First-principles data

DFT-r2SCAN run on CrB-type strontium monogermanide finished: unscreened intraband plasma energy = 2.61 eV, minimum Drude plasma frequency over polarization directions = 1.52 eV, lowest bulk plasmon energy = 12.15 eV, solar absorptance α_s (opaque) = 62 %, light transmittance τ_v of a 10 nm layer = 29 %, spectral width of the hyperbolic regime = 0.00 eV
DFT-r2SCAN run on YVOSe2 [C2/m] finished: crystal density = 5.78 g/cm^3
r2SCAN + SOC run on NiPd6Sn [P4/mmm] finished: orbital magnetic moment of nickel with spins along c = 0.091 μB, orbital moment μ_L of Ni for b-axis magnetisation = 0.088 μB
r2SCAN+U+rVV10 run on CrCs₂Cl₅ [P4/mmm] finished: largest local spin moment inside an integration sphere = 2.73 μB
DFT-r2SCAN run on In₂Ba₇P₂ [Cmmm] finished: In-site V_zz = 5.69 ×10²¹ V/m², EFG asymmetry parameter η at the In site = 0.62, abs(C_Q) for In = 106 MHz, highest ν_NQR(In) = 17.1 MHz, P-site V_zz = 1.75 ×10²¹ V/m², EFG asymmetry parameter η at the P site = 0.78
DFT-r2SCAN run on CrTa₂B₆ [P6/mmm] finished: calculated SOC-corrected band gap = 0.00 eV
DFT-HSE06 run on CaLa2Cr2Ti2O12 [C2] finished: calculated VBM–CBM gap = 1.8 eV
DFT-r2SCAN run on GdBaLiS₃ [Cmcm] finished: n-type DOS effective mass = 0.56 m₀, N_c at 300 K = 1.1e+19 cm^-3, splitting between the lowest CB and the next like-spin CB = 0.53 eV, effective mass of holes = 1.2 m₀, hole density-of-states effective mass = 2.0 m₀, effective density of states for holes at T = 300 K = 7e+19 cm^-3
DFT-r2SCAN run on Sc₆AsP₂Se₃ [C2/m] (remark: metallic, and in good metals electrons carry most of the heat) finished: B/G = 1.46, P-wave velocity V_P = 6.26 km/s, v_t = 3.74 km/s, average sound velocity = 4.14 km/s, Debye temperature = 455 K, minimum lattice thermal conductivity = 1.0 W m-1 K-1
r2SCAN+rVV10 run on MgMnSe2 [Pna21] finished: first-neighbor distance r(Mn–Se) = 2.53 Å, first-neighbor distance r(Mg–Se) = 2.56 Å
DFT-r2SCAN run on BaMgGa2Al [I-4m2] finished: spectral reflectance R(λ) at 450 nm = 58 %, spectral reflectance R(λ) at 550 nm = 54 %, spectral reflectance R(λ) at 633 nm = 55 %, spectral reflectance R(λ) at 650 nm = 55 %
r2SCAN+rVV10 run on Sc₃MnK₃Se₈ [R3̄m] finished: n-type DOS effective mass = 0.93 m₀, N_c at 300 K = 2.3e+19 cm^-3, splitting between the lowest CB and the next like-spin CB = 0.34 eV, effective mass of holes = 0.61 m₀, hole density-of-states effective mass = 1.5 m₀, effective density of states for holes at T = 300 K = 4.4e+19 cm^-3
DFT-r2SCAN run on IrNi₂Mn [I4̄m2] finished: Drude plasma frequency = 3.45 eV, √⟨v_F²⟩ = 2.83 ×10⁵ m/s, λ × ρ_0 = 12.8 ×10⁻¹⁶ Ω m², minimum plasma energy ħω_p = 2.65 eV, max. plasma freq. = 3.78 eV, product of bulk resistivity and mean free path (ρ_0λ) along the optimal axis = 11.0 ×10⁻¹⁶ Ω m²
DFT-r2SCAN run on Sc₈PSe₃S₃ [R3̄m] finished: average Bader charge of Sc = 1.49 e, average Bader charge of P = -1.99 e, average Bader charge of Se = -1.54 e, average Bader charge of S = -1.78 e
DFT-r2SCAN run on HfNa₂GeSe₄ [P2/m] finished: effective mass of holes at 6° to the a-axis = 0.25 m₀, b-axis hole effective mass = 1.1 m₀, hole eff. mass (6° from ab-plane normal) = 4.7 m₀
DFT-HSE06 run on Ag2MnF6 [C2/m] finished: calculated VBM–CBM gap = 2.8 eV
DFT-r2SCAN run on Hf5C4O [C2/m] finished: imaginary dielectric function ε_2 (interband only) at 3 eV = 8.4, imaginary dielectric function ε_2 (interband only) at 5 eV = 8.2
DFT-r2SCAN run on EuFrF₃ [Pm3̄m] finished: magnetic moment = 1.4 μ_B/atom
r2SCAN+rVV10 run on BeMg₂Br₆ [C2/c] finished: effective mass of holes at 11° to the a-axis = 2.6 m₀, b-axis hole effective mass = 4.1 m₀, hole eff. mass (11° from ab-plane normal) = 9.4 m₀
DFT-r2SCAN run on Ba₇IrB₆O₁₈ [R3̄] finished: energy above hull (E_hull) = 2 meV/atom, cohesive energy E_c = 6.23 eV per atom, crystal density = 5.32 g/cm^3, spin-orbit-corrected formation energy per atom = -2.807 eV per atom
DFT-r2SCAN run on PtRh₅Ni₂ [I4/mmm] finished: PDOS(E_F) of nickel 3d orbitals per eV per atom of Ni = 0.77, PDOS(E_F) of rhodium 4d orbitals per eV per atom of Rh = 1.01, PDOS(E_F) of platinum 5d orbitals per eV per atom of Pt = 0.62
DFT-r2SCAN run on AlZnMgLa [F4̄3m] finished: imaginary dielectric function ε_2 (interband only) at 3 eV = 13, imaginary dielectric function ε_2 (interband only) at 5 eV = 6.6
r2SCAN+U shifted to the HSE06 gap run on Ag₂MnB₂O₆ [R3̄] finished: refractive index extrapolated to infinite wavelength = 2.27, high-frequency dielectric constant = 5.15, refractive index at 589 nm = 2.49, birefringence in the long-wavelength limit = 0.150, 589 nm birefringence = 0.184, direct-transition absorption onset at α = 1 × 10⁴ cm⁻¹ = 2.70 eV
DFT-r2SCAN run on HgLa₂Ge₂ [P4/mbm] finished: mean Bader basin volume V_Bader of La = 23.8 Å^3, mean Bader basin volume V_Bader of Hg = 31.6 Å^3, mean Bader basin volume V_Bader of Ge = 26.3 Å^3
DFT-r2SCAN run on Hf₂MgSc [P4mm] finished: Sc-site V_zz = 0.19 ×10²¹ V/m², EFG asymmetry parameter η at the Sc site = 0.00, abs(C_Q) for Sc = 1.02 MHz, highest ν_NQR(Sc) = 0.219 MHz, Mg-site V_zz = -0.61 ×10²¹ V/m², EFG asymmetry parameter η at the Mg site = 0.00
DFT-r2SCAN run on C14 Co₂Mg [P6₃/mmc] finished: μ_0M = 0.94 T, spin polarization at E_F = -61 %
r2SCAN+rVV10 shifted to the HSE06 gap run on AlNa₃Te₃ [P2₁/c] finished: refractive index extrapolated to infinite wavelength = 2.27, high-frequency dielectric constant = 5.17, refractive index at 589 nm = 2.43, birefringence in the long-wavelength limit = 0.033, 589 nm birefringence = 0.045, Abbe number V_d = 11
DFT-r2SCAN run on K3InO3 [P-1] finished: m_e* at 21° from b = 0.44 m₀, effective mass m_n* for electrons 12° away from [101] = 0.47 m₀, effective mass m_n* for electrons 15° away from [111̄] = 0.54 m₀
r2SCAN+rVV10 run on CsBiMnSe3 [Cmcm] finished: ΔE to next VB (same spin) = 0.08 eV
r2SCAN+rVV10 shifted to the HSE06 gap run on K2P3 [Fddd] finished: refractive index extrapolated to infinite wavelength = 2.50, high-frequency dielectric constant = 6.24, refractive index at 589 nm = 3.16, birefringence in the long-wavelength limit = 0.727, 589 nm birefringence = 1.625, direct-transition absorption onset at α = 1 × 10⁴ cm⁻¹ = 1.92 eV
DFT-HSE06 run on MgTl₂O₄ [Imma] finished: calculated VBM–CBM gap = 0.9 eV
DFT-r2SCAN run on CuNiMg₆ [Amm2] finished: crystal density = 3.08 g/cm^3